Calculated properties

* BaSrLaTaO6 [Cm], +1.5% uniaxial strain along [001]: MACE-MPA-0 (machine-learned potential) elastic strain energy 1.707 meV per atom, uniaxial stress (tension positive) 2.279 GPa
* tetragonal AlCaIrTi [P4/nmm], under biaxial strain of -0.5% in the (110) plane: GGA-PBEsol elastic strain energy 0.584 meV per atom, avg. in-plane stress (+ = tension) -0.948 GPa
* Ti2W5 [Fmmm], -2.25% biaxial strain in the (001) plane, other dimensions held: PET-OMat-S (machine-learned potential) elastic strain energy 28.57 meV per atom, avg. in-plane stress (+ = tension) -13.30 GPa
* ramsdellite O2Ti, +1.2% [001] uniaxial strain: GFN1-xTB (tight binding) elastic strain energy 0.453 meV per atom, uniaxial stress (tension positive) 1.251 GPa
* monoclinic C6H2F4O2 [P21/c], under biaxial strain of +2% in the (010) plane: PET-MAD-S 1.6+D3(BJ) (machine-learned potential) elastic strain energy 0.913 meV per atom, avg. in-plane stress (+ = tension) 0.642 GPa
* monoclinic In2O7Si2 [C2/m], under biaxial strain of -3% in the (010) plane: GGA-PBEsol elastic strain energy 16.92 meV per atom, avg. in-plane stress (+ = tension) -7.201 GPa
* B-O5Ta2, +1.5% [100] uniaxial strain: MACE-MPA-0 (machine-learned potential) elastic strain energy 1.949 meV per atom, uniaxial stress (tension positive) 3.349 GPa
* tetragonal Hf3O8Zr [P-4m2], (110)-plane biaxial strain: -3%, cell clamped out of plane: GGA-PBEsol elastic strain energy 34.39 meV per atom, avg. in-plane stress (+ = tension) -17.87 GPa
* RbKC2O2 [Cmcm], +1.5% uniaxial strain along [010]: GGA-PBEsol elastic strain energy 0.802 meV per atom, uniaxial stress (tension positive) 1.144 GPa
* fergusonite LaNbO4, under +2.25% shear between [100] and [010]: r²SCAN elastic strain energy 0.706 meV per atom, shear stress τ 0.721 GPa
* orthorhombic N4Ta2TiZr [Pmm2], under biaxial strain of +1% in the (001) plane: PET-OMAD-S (machine-learned potential) elastic strain energy 3.624 meV per atom, avg. in-plane stress (+ = tension) 5.482 GPa
* rhombohedral Cd2Hg3S5 [R3m], +2.4% [1-100] uniaxial strain: PET-MAD-S 1.6 (machine-learned potential) elastic strain energy 1.727 meV per atom, uniaxial stress (tension positive) 0.944 GPa
* Ce2O2Cl5 [Cmmm], -1.5% biaxial strain in the (010) plane: GGA-PBEsol elastic strain energy 4.960 meV per atom, avg. in-plane stress (+ = tension) -2.260 GPa
* MgZnO2 [Cm], +1.6% biaxial strain in the (001) plane, other dimensions held: rigid-ion Morse (force field) elastic strain energy 5.216 meV per atom, avg. in-plane stress (+ = tension) 4.291 GPa
* cubic AgBaBiSr [F-43m], (111)-plane biaxial strain: +2%, cell clamped out of plane: GGA-PBEsol elastic strain energy 5.778 meV per atom, avg. in-plane stress (+ = tension) 1.417 GPa
* In [I4/mmm], +1% uniaxial strain along [001]: TM (remark: doubtful: the k-mesh, or the interpolation on it, may be too coarse) elastic strain energy 0.345 meV per atom, uniaxial stress (tension positive) 0.677 GPa
* monoclinic AgAu3Sn3 [Cm], under biaxial strain of +1% in the (100) plane: SevenNet-l3i5 (machine-learned potential) elastic strain energy 0.539 meV per atom, avg. in-plane stress (+ = tension) 0.385 GPa
* Cs2MoI3Br3 [P-3m1], +1% biaxial strain in the (0001) plane: PET-OMat-S (machine-learned potential) elastic strain energy 0.591 meV per atom, avg. in-plane stress (+ = tension) 0.213 GPa
* orthorhombic Ag5Pd4 [Immm], under biaxial strain of +3% in the (100) plane: PET-MAD-S 1.6 (machine-learned potential) elastic strain energy 14.75 meV per atom, avg. in-plane stress (+ = tension) 4.850 GPa
* wurtzite AsIn, +1% [0001] uniaxial strain: optB88-vdW elastic strain energy 0.747 meV per atom, uniaxial stress (tension positive) 0.854 GPa
* monoclinic Al5As5InSb [Cm], +1.6% strain along [010], no Poisson relaxation: PET-OMat-S (machine-learned potential) elastic strain energy 2.212 meV per atom, uniaxial stress (tension positive) 1.711 GPa
* trigonal As2BaO8Ti [P-3], (0001)-plane biaxial strain: +4.5%, cell clamped out of plane: MACE-MPA-0 (machine-learned potential) elastic strain energy 16.74 meV per atom, avg. in-plane stress (+ = tension) 3.243 GPa
* C3H5N9 [P-1], -1.5% biaxial strain in the (001) plane: r²SCAN+D3(BJ) elastic strain energy 0.671 meV per atom, avg. in-plane stress (+ = tension) -0.842 GPa
* BeZnTe2 [P-4m2], +1.5% biaxial strain in the (001) plane, other dimensions held: GGA-PBEsol elastic strain energy 3.976 meV per atom, avg. in-plane stress (+ = tension) 1.732 GPa